First-principles data

r2SCAN gives a (116)-oriented surface of Ca2ScPt7As3 in I-4m2 a workfunction of 4.51 eV. r2SCAN gives a (100)-oriented surface of PrFeGe3 in I4mm a workfunction of 3.79 eV. r2SCAN+rVV10 predicts that a (110)-oriented surface of Ba4InI3 in Pm-3m has a workfunction of 2.09 eV. r2SCAN predicts that a (2-1-11)-oriented surface of Ti6O2N in P-31m has a workfunction of 3.70 eV. r2SCAN predicts that a (01-18)-oriented surface of Sc4Pd3In in R-3m has a workfunction of 3.74 eV. r2SCAN predicts that the (210) surface of BaZn11 in I41/amd has a workfunction of 3.58 eV. r2SCAN gives the (10-1) surface of Zr4Cu2In5 in P2/m a workfunction of 4.47 eV. PBEsol gives a (10-14)-oriented surface of ordered Hf0.5Zr0.5N in R-3m a workfunction of 2.33 eV. r2SCAN predicts that the (311) surface of C15 CaIr2 in Fd-3m has a workfunction of 3.79 eV. r2SCAN predicts that a (001)-oriented surface of Gd3Pt4Zn4 in Immm has a workfunction of 4.13 eV. r2SCAN predicts that a (010)-oriented surface of MoBe in Cmcm has a workfunction of 4.99 eV. r2SCAN gives a (10-11)-oriented surface of Pd2HfGa in P63/mmc a workfunction of 3.89 eV. PBEsol predicts that the (21-30) surface of SrPd2Pt3 in P6/mmm has a workfunction of 4.06 eV. r2SCAN+rVV10 gives a (10-14)-oriented surface of indium(I) sulfide in R-3m a workfunction of 3.77 eV. r2SCAN+rVV10 predicts that a (11-20)-oriented surface of Sc4Au3Al in R-3m has a workfunction of 3.87 eV. r2SCAN gives a (100)-oriented surface of TmRuZn in Pnma a workfunction of 3.29 eV.